DFT results

| formula | space group | system | functional | remark | result |
|---|---|---|---|---|---|
| an O vacancy with added H near the interface of amorphous SiO2 on amorphous InGaZnO4 | - | 2.2 Å into the amorphous InGaZnO4 from interface 1 | HSE06 | one site in one model; shallow levels aren't counted; the passivant doesn't stay bonded at the defect; includes a wider rearrangement of the stack; its depth differs with its charge | lowest-formation-energy charge state across the whole amorphous InGaZnO₄ band gap 3 e |
| scandium trialuminide | Pm3̄m | iridium at the aluminum position | PBEsol on r2SCAN geometries | not checked against measurements | solution energy of Ir relative to bulk Ir and bulk Al -1.15 eV |
| O vacancy in a stack of orthorhombic Hf0.5Zr0.5O2 between W(001) electrodes with 6.0 more O per nm² | - | in orthorhombic Hf₀.₅Zr₀.₅O₂, 6.5 Å from the outermost electrode plane at interface 2, site coordinated by 1 Hf and 2 Zr, 7.5×10¹³ cm⁻² | HSE06 | one site in one model | defect charge q for the Fermi level at that of the electrode 2 e; Bader electron transfer from the defect to the electrode 0.83; shortest Hf-Zr distance across the vacancy 3.78 Å |
| InGaZnO₄ (amorphous, quench rate = 3 K/ps) | - | In atom (neighbours O at 2.10, 2.17, 2.20, 2.20 and 2.48 Å; nearest metal Ga at 2.93 Å; 1.89 Å from the defect) at an O vacancy (charge +1; the missing O was bonded to 2 In and 1 Ga; nearest metals Ga at 1.7 Å, In at 1.9 Å, In at 2.4 Å, Zn at 3.2 Å and Zn at 3.3 Å) | LAK on r2SCAN geometries | not checked against measurements; a learned potential made the glass; the isotropic part lacks core polarization; this form is never the stable one in HSE06 | ¹¹⁵In Fermi contact hyperfine coupling 962 MHz; principal value of A(¹¹⁵In) with the smallest magnitude 900 MHz; intermediate-magnitude principal value of the ¹¹⁵In hyperfine tensor 904 MHz; principal ¹¹⁵In hyperfine coupling constant of greatest magnitude 1082 MHz |
| clean (110) surface of tungsten | - | reaction MoCl5 → MoCl4* + Cl* at a full inhibitor layer of 1,2-ethanedithiol (bound by ethanedithiol → C2H4* + 2 S* + H2; 2.0 per nm²), slab cell with a surface area of 1.48 nm² | rev-vdW-DF2//r2SCAN+rVV10 | not checked against measurements; from a constrained structure, not a true saddle; the inhibitors move aside, over an unknown barrier | E_TS − E(separated reactants) -1.72 eV; change in transition-state energy on inhibition, inhibited minus uninhibited, most favourable site on each surface 4.41 eV |
| β-Si₃N₄(0001) with 6.0 NH₂/nm² and 6.0 NH/nm² | - | band of the scissor of NH2 bonded to Si (one mode per cell) at the reacting site after the step N-MoCl4* + NH3 → N-MoCl3(NH2)* + HCl (earlier: MoCl5 binds at N-H and loses Cl as HCl; one surface proton had also moved), A_cell = 1.5 nm² | r2SCAN+rVV10 | such values missed their lab check in r2SCAN+rVV10; the product may have lower forms | harmonic frequency ω 1536 cm^-1; ω_harm (D in place of H) 1145 cm^-1 |
| Sb_i in amorphous Si₂N₂O | - | q = -1, E_F = E_g/2 above the VBM, average of the lowest-energy sites of all cells | DD-PBE0 on r2SCAN geometries | not checked against measurements; a learned potential made the glass; the guest binds to a flaw of the glass in some cells; the glass settled further in some cells | solution energy (atomic Sb reference) 0.74 eV |
| amorphous TiO₂ with 4.1×10¹⁴ OH/cm² | - | reaction O-H* + Ti(NMe2)4 → O-Ti(NMe2)3* + HNMe2 (Ti(NMe2)4 = tetrakis(dimethylamido)titanium), slab cell with a surface area of 1.46 nm² | r2SCAN+rVV10 | not checked against measurements; one patch of a glass that a learned potential made | ΔE, separated reactants → adsorbed products -2.55 eV; net reaction energy with reactants and products at infinite separation -1.88 eV; desorption energy of the gaseous by-product 0.67 eV |
| wurtzite GaN with Mg on 25% of the cation sites and Hf on 25% of the cation sites | - | stress-free, one quasi-random Ga24Mg12Hf12N48 cell | HSE06 on r2SCAN+rVV10 geometries | this method missed its lab check | calculated band gap (counting any defect levels) 2.87 eV |
| polar orthorhombic (Pca21) Hf0.5Zr0.5O2 with Y on 6.25% of the cation sites, Gd on 6.25% of the cation sites and compensating vacancies on 3.12% of the O sites | - | stress-free, one quasi-random Hf14Zr14Y2Gd2O62 cell, uniform polarization reversal with oxygen crossing the cation planes, through Pbcm | r2SCAN+rVV10 | this method missed its lab check; real films switch at far lower fields | intrinsic coercive field from the maximum slope of the switching path, forward 21.2 MV/cm; homogeneous-switching coercive field from the path's steepest slope, backward 28.1 MV/cm |
| polar orthorhombic (Pca21) HfO2 with Mo on 12.5% of the cation sites and compensating vacancies on 6.25% of the cation sites | - | stress-free, one quasi-random Hf26Mo4O64 cell, single domain, axis 1 the long one and 3 along the polarization as counted from fluorite | HSE06 | not checked against measurements | piezoelectric tensor component e31 -2.32 C m⁻²; piezoelectric tensor component e32 -1.43 C m⁻²; piezoelectric tensor component e15 -0.54 C m⁻²; piezoelectric tensor component e24 0.42 C m⁻² |
| Mg-doped antipolar orthorhombic Pbca HfO₂ with 3.12% Mg on the cation sites and 1.56% charge-compensating O vacancies on the O sites | - | coherent with the (001) plane of the polar phase at -1% biaxial strain, in its own most stable orientation, one SQS supercell (Hf₃₁MgO₆₃) | LDA | not checked against measurements | calculated band gap (counting any defect levels) 3.82 eV |